Calculated properties

With r2SCAN, we obtain for Co₂Pd₁₄S₇ [Fmm2] a modulus of rigidity of 38 GPa and a Young's modulus of elasticity of 105 GPa.